{"compound": "BaSrCd₄Sb₄", "space_group": "P2/m", "system": "constrained to the BaCaCd₄Sb₄ lattice", "method": "DFT (PBEsol)", "DOS within ~0.2 eV of EF [states/eV per atom]": 0.033}
{"compound": "hcp Ru", "space_group": "P63/mmc", "system": "-3% biaxial strain in the (10-10) plane", "method": "DFT (PBE)", "DOS within ~0.2 eV of EF [states/eV per atom]": 0.771, "⟨vF⟩ [10⁵ m/s]": 6.926, "elastic strain energy [meV per atom]": 55.68, "average in-plane stress (tensile positive) [GPa]": -22.57}
{"compound": "ZrMoN2", "space_group": "R-3m", "system": "at 10 GPa", "method": "DFT (PBE)", "DOS within ~0.2 eV of EF [states/eV per atom]": 0.509, "⟨vF⟩ [10⁵ m/s]": 5.009}
{"compound": "Ca₃La₃Sn₂", "space_group": "Pmmm", "system": "(001) biaxial strain, ε = -3%", "method": "PBE+D3(BJ)", "DOS within ~0.2 eV of EF [states/eV per atom]": 1.000}
{"compound": "GeCuPF", "space_group": "P4/mmm", "method": "r2SCAN meta-GGA", "DOS within ~0.2 eV of EF [states/eV per atom]": 0.147, "shear modulus (VRH average) [GPa]": 52.30, "E_Hill [GPa]": 131.3, "elastic modulus C11 [GPa]": 137.1, "elastic modulus C12 [GPa]": 32.76, "elastic modulus C13 [GPa]": 54.49}
{"compound": "ReSSe", "space_group": "P6₃mc", "method": "PBE+D3(BJ)", "DOS within ~0.2 eV of EF [states/eV per atom]": 0.724}
{"compound": "Zr₂NS", "space_group": "P4/mmm", "method": "PBE+SOC", "DOS within ~0.2 eV of EF [states/eV per atom]": 0.550, "⟨vF⟩ [10⁵ m/s]": 7.788}
{"compound": "ZnAl", "space_group": "R-3m", "system": "+3% biaxial strain in the (0001) plane, other dimensions held", "method": "DFT (PBE)", "DOS within ~0.2 eV of EF [states/eV per atom]": 0.333, "⟨vF⟩ [10⁵ m/s]": 14.01, "elastic strain energy [meV per atom]": 12.49, "average in-plane stress (tensile positive) [GPa]": 4.022}
{"compound": "Ti2Ga2SnGe", "space_group": "P4mm", "system": "+1% uniaxial strain along [110], other dimensions held", "method": "DFT-LDA", "DOS within ~0.2 eV of EF [states/eV per atom]": 0.670}
{"compound": "HfPt₂Se₆", "space_group": "P-3m1", "method": "rev-vdW-DF2", "DOS within ~0.2 eV of EF [states/eV per atom]": 0.124}
{"compound": "Cu₃In₅", "space_group": "Pm", "system": "-1.5% (001) biaxial strain, out-of-plane dimension fixed", "method": "DFT (PBE)", "DOS within ~0.2 eV of EF [states/eV per atom]": 0.333}
{"compound": "Sb3Se2S", "space_group": "P-3m1", "method": "DFT (PBEsol)", "remark": "doubtful", "DOS within ~0.2 eV of EF [states/eV per atom]": 0.449}
{"compound": "TlAl", "space_group": "Cmmm", "method": "DFT (PBEsol)", "DOS within ~0.2 eV of EF [states/eV per atom]": 0.447, "⟨vF⟩ [10⁵ m/s]": 13.52}
{"compound": "VWS₂Se₂", "system": "ultrathin sheet", "method": "DFT (PBEsol)", "DOS within ~0.2 eV of EF [states/eV per atom]": 0.629}
{"compound": "Zr₄AgCu", "space_group": "C2/m", "system": "[010] axis strained uniaxially by +0.75%", "method": "DFT-LDA", "DOS within ~0.2 eV of EF [states/eV per atom]": 0.681}
{"compound": "ZrPd₂NiGe₄", "space_group": "Pm", "method": "DFT (PBE)", "DOS within ~0.2 eV of EF [states/eV per atom]": 0.500}
{"compound": "AuIn₄", "space_group": "C2/m", "method": "r²SCAN+rVV10", "DOS within ~0.2 eV of EF [states/eV per atom]": 0.379}
{"compound": "AgC₆", "space_group": "P6/mmm", "method": "DFT-LDA", "remark": "doubtful: it relaxed to a cell whose proportions differ from the given one's by over 8%", "DOS within ~0.2 eV of EF [states/eV per atom]": 0.154}
{"compound": "perovskite LaNiO₃", "space_group": "R-3c", "method": "DFT (PBEsol)", "DOS within ~0.2 eV of EF [states/eV per atom]": 0.389}
{"compound": "bcc titanium", "method": "DFT (PBEsol)", "DOS within ~0.2 eV of EF [states/eV per atom]": 2.142, "⟨vF⟩ [10⁵ m/s]": 3.101}
{"compound": "TaNb₂WRu₂", "space_group": "P4mm", "system": "(110) biaxial strain, ε = +1.5%", "method": "TPSS", "DOS within ~0.2 eV of EF [states/eV per atom]": 0.859}
{"compound": "NbNiSi₄", "space_group": "F222", "method": "DFT (PBE)", "DOS within ~0.2 eV of EF [states/eV per atom]": 0.704}
{"compound": "CaCoO2", "space_group": "P4/mmm", "method": "PW91", "DOS within ~0.2 eV of EF [states/eV per atom]": 0.807, "⟨vF⟩ [10⁵ m/s]": 2.535}
{"compound": "InCoF₄", "space_group": "P-43m", "method": "LAK", "remark": "doubtful", "DOS within ~0.2 eV of EF [states/eV per atom]": 0.191, "spin polarisation in the vicinity of the Fermi level [%]": -53.66}
{"compound": "Nb2AlC MAX phase", "space_group": "P63/mmc", "system": "on the lattice of Nb2GaC", "method": "AM05", "DOS within ~0.2 eV of EF [states/eV per atom]": 0.395}
{"compound": "PdNiSi₂", "space_group": "Pmc2₁", "method": "DFT (PBEsol)", "DOS within ~0.2 eV of EF [states/eV per atom]": 0.275}
{"compound": "HfTiSiGe", "space_group": "Pm", "system": "-3% biaxial strain in the (001) plane", "method": "PW91", "DOS within ~0.2 eV of EF [states/eV per atom]": 0.363}
{"compound": "Fe2Co3Ni3", "space_group": "P-4m2", "method": "DFT (PBEsol)", "DOS within ~0.2 eV of EF [states/eV per atom]": 0.791, "spin polarisation in the vicinity of the Fermi level [%]": -57.40, "maximum atom-resolved spin moment [μ_B]": 2.772}
{"compound": "AgLiTa2S6", "space_group": "Cmmm", "system": "at 4.5 GPa", "method": "rev-vdW-DF2", "DOS within ~0.2 eV of EF [states/eV per atom]": 0.212}
{"compound": "MoVS4", "system": "sheet, +1% uniaxial strain in its plane, at right angles to a shortest lattice vector", "method": "r2SCAN meta-GGA", "DOS within ~0.2 eV of EF [states/eV per atom]": 0.449, "elastic strain energy [meV per atom]": 0.958, "in-plane uniaxial stress (+ tensile, − compressive) [N/m]": 1.102}
{"compound": "ordered RuGe₀.₂Si₀.₈", "space_group": "R-3m", "method": "DFT (PBE)", "DOS within ~0.2 eV of EF [states/eV per atom]": 0.148}
{"compound": "MgInB2C2", "space_group": "Pmm2", "method": "DFT-LDA", "DOS within ~0.2 eV of EF [states/eV per atom]": 0.174}